| crystal | case | method | electron work function [eV] |
|---|---|---|---|
| gamma-phosphorus(V) nitride | (100)-oriented surface, d_slab = 6.5 Å | LAK | 6.80 |